| Compound | Symmetry | Method | Result |
|---|---|---|---|
| RbOs<sub>2</sub>O<sub>8</sub> | P-1, #2 | DFT-r2SCAN | mean local plus induced spin moment per Os atom 0.49 Bohr magnetons |
| V<sub>4</sub>Cr<sub>3</sub> | Cm, #8 | DFT-r2SCAN | V–Cr nearest-neighbor distance 2.49 Å; closest Cr–Cr contact distance 2.50 Å |
| Au3InSn2 | I4/mmm | DFT-r2SCAN | real permittivity ε′ at 633 nm -33; imaginary relative permittivity (2nk) at 633 nm 22 |
| MgMnGe<sub>2</sub>O<sub>6</sub> | C2/c, #15 | r2SCAN+U | single-crystal elastic constant C11 208 GPa; single-crystal elastic constant C12 83.2 GPa; single-crystal elastic constant C13 76.9 GPa; single-crystal elastic constant C22 172 GPa; single-crystal elastic constant C23 91.6 GPa; single-crystal elastic constant C33 244 GPa |
| Sr2GdUO6 | Fm-3m | r2SCAN+U | U–O nearest-neighbor distance 2.13 Å; Gd–O nearest-neighbor distance 2.23 Å; Sr–O nearest-neighbor distance 3.08 Å |
| Tl<sub>2</sub>TiBr<sub>2</sub>F<sub>4</sub> | I4/mmm, #139 | DFT-HSE06 | calculated minimum direct band gap 3.35 eV; calculated band gap including spin-orbit coupling 3.25 eV; calculated direct band gap with SOC 3.33 eV |
| Y<sub>3</sub>ScMg | C2/m, #12 | DFT-r2SCAN | formation enthalpy 0.0 eV/atom |
| BaCaGaGeN | P21/m | DFT-r2SCAN | Ga–N nearest-neighbor distance 1.89 Å; Ga–Ge nearest-neighbor distance 2.46 Å; Ca–N nearest-neighbor distance 2.57 Å; Ba–N nearest-neighbor distance 2.63 Å |
| LaPtSbO<sub>6</sub> | P312, #149 | r2SCAN shifted to the HSE06 gap | optical absorption edge at 1 μm⁻¹ (direct transitions only) 4.30 eV; calculated absorption edge offset above E<sub>g</sub> 0.14 eV; optical absorption edge at 10 μm⁻¹ (direct transitions only) 4.58 eV; coefficient of direct absorption for 589 nm light 0.00 per μm; maximum theoretical PV efficiency for a 0.5-micrometer-thick absorber (direct absorption only) 0.0 % |
| BiNi<sub>2</sub>Te<sub>3</sub> | R-3m, #166 | r2SCAN+rVV10 | 400–700 nm absorption cross section per volume of a sphere in water in the small-particle limit 20 μm²/μm³; 700–1350 nm absorption cross section per volume of a sphere in water in the small-particle limit 5.6 μm²/μm³ |
| MgTi<sub>3</sub>S<sub>6</sub> | P-3m1, #164 | r2SCAN+rVV10 | interband part of Im ε(ω) at a photon energy of 0.5 eV 14; interband part of Im ε(ω) at a photon energy of 0.75 eV 10; interband part of Im ε(ω) at a photon energy of 1 eV 6.5; interband part of Im ε(ω) at a photon energy of 1.25 eV 4.4; interband part of Im ε(ω) at a photon energy of 1.5 eV 3.7; interband part of Im ε(ω) at a photon energy of 2 eV 5.8 |
| Mg<sub>6</sub>PdPt<sub>2</sub> | P-3m1, #164 | DFT-r2SCAN | DOS at E<sub>F</sub> 0.34 per eV per atom |
| CsPbI<sub>2</sub>Br | I4/mcm, #140 | r2SCAN+rVV10 | Pb–Br nearest-neighbor distance 2.98 Å; Pb–I nearest-neighbor distance 3.16 Å; Cs–I nearest-neighbor distance 3.89 Å |
| Ac<sub>2</sub>MgZrO<sub>6</sub> | P2<sub>1</sub>/c, #14 | DFT-r2SCAN | calculated minimum direct band gap 5.10 eV; calculated band gap including spin-orbit coupling 5.05 eV |
| MgPtIn | P-62m, #189 | DFT-r2SCAN | mean atoms-in-molecules (AIM) charge on Mg 1.61 e; mean atoms-in-molecules (AIM) charge on Pt -1.90 e; mean atoms-in-molecules (AIM) charge on In 0.30 e |
| Nb<sub>2</sub>WCr | P4/mmm, #123 | DFT-r2SCAN | CIELAB lightness L* 79; a* value 1; b* -1; chroma (C*<sub>ab</sub>) 1 |
| Sc<sub>2</sub>CoAuGa<sub>4</sub> | Amm2, #38 | DFT-r2SCAN | number of 3d electrons per scandium atom in filled states 1.9; barycentre of the filled part of the Sc 3d band referenced to the Fermi energy -2.00 eV; number of 3d electrons per cobalt atom in filled states 8.0; barycentre of the filled part of the Co 3d band referenced to the Fermi energy -1.29 eV; number of 5d electrons per gold atom in filled states 9.4; barycentre of the filled part of the Au 5d band referenced to the Fermi energy -5.92 eV |
| LaPd<sub>2</sub>Si | Cmcm, #63 | DFT-r2SCAN | number of 5d electrons per lanthanum atom in filled states 2.0; barycentre of the filled part of the La 5d band referenced to the Fermi energy -2.62 eV; number of 4f electrons per lanthanum atom in filled states 0.2; barycentre of the filled part of the La 4f band referenced to the Fermi energy -2.18 eV; number of 4d electrons per palladium atom in filled states 9.2; barycentre of the filled part of the Pd 4d band referenced to the Fermi energy -3.69 eV |
| Ag<sub>2</sub>CuSnS<sub>4</sub> | I-4, #82 | DFT-r2SCAN | average interband contribution to Im(ε) in the 800–2500 nm range 4.9 |
| Sc<sub>4</sub>IrAg<sub>3</sub> | R-3m, #166 | DFT-r2SCAN | number of 3d electrons per scandium atom in filled states 1.9; barycentre of the filled part of the Sc 3d band referenced to the Fermi energy -2.09 eV; number of 5d electrons per iridium atom in filled states 8.1; barycentre of the filled part of the Ir 5d band referenced to the Fermi energy -2.86 eV; number of 4d electrons per silver atom in filled states 9.7; barycentre of the filled part of the Ag 4d band referenced to the Fermi energy -5.45 eV |
| LaPd<sub>2</sub>SnAs | P4/nmm, #129 | DFT-r2SCAN | bare Drude plasma energy 4.11 eV; smallest eigenvalue of the unscreened plasma frequency tensor 2.71 eV; lowest plasmon frequency 12.35 eV; localised surface plasmon Q factor (−ε<sub>1</sub>/ε<sub>2</sub>) for 633 nm light 0.03; solar energy absorption of an opaque layer 43 %; T<sub>vis</sub> of a 10 nm film 31 % |
| Y2SnSe4 | Fd-3m | r2SCAN+rVV10 | single-crystal elastic constant C11 57.8 GPa; single-crystal elastic constant C12 47.2 GPa; single-crystal elastic constant C44 5.7 GPa |
| C<sub>16</sub>H<sub>13</sub>NO<sub>5</sub>S<sub>2</sub>Se | P2<sub>1</sub>, #4 | r2SCAN+rVV10 | main component V<sub>zz</sub> of the EFG tensor at N -4.71 ×10²¹ V/m²; (V<sub>xx</sub> − V<sub>yy</sub>)/V<sub>zz</sub> at the N site 0.08; abs(C<sub>Q</sub>) for N 2.33 MHz; max. NQR freq. (N) 1.80 MHz; main component V<sub>zz</sub> of the EFG tensor at Se 40.8 ×10²¹ V/m²; (V<sub>xx</sub> − V<sub>yy</sub>)/V<sub>zz</sub> at the Se site 0.83 |
| Na2BiIO6 | P21/c | DFT-r2SCAN | electron effective mass along the b axis 0.53 m₀; electron effective mass m<sub>e</sub>* at 12° to [10−1] 0.55 m₀; electron effective mass at 23° from the normal to the ab plane 0.82 m₀ |